Simulation summary

When a defect pair of a vacant oxygen site and a vacant oxygen site in m-hafnium oxide (S = 1/2 center of charge -3 and roughly Ci (inversion) symmetry, on one O site coordinated by 4 Hf at 2.20 Å on average and another by 4 Hf at 2.20 Å on average) is calculated with r²SCAN on HSE06 geometries, the combined contribution of all hafnium atoms to the net spin magnetisation is 0.74 electrons and the combined contribution of all oxygen atoms to the net spin magnetisation is 0.26 electrons.
When a vacant silicon site in zircon-type hafnium silicate (q = +1, S = 3/2, approximate Cs symmetry) is calculated with DD-PBE0 on HSE06 geometries (remark: this charge is never the stable one; a lower, rearranged state exists; the state is in doubt; the ground state is unsure), the combined contribution of all hafnium atoms to the net spin magnetisation is -0.03 electrons, the combined contribution of all oxygen atoms to the net spin magnetisation is 3.04 electrons and the combined contribution of all silicon atoms to the net spin magnetisation is -0.01 electrons.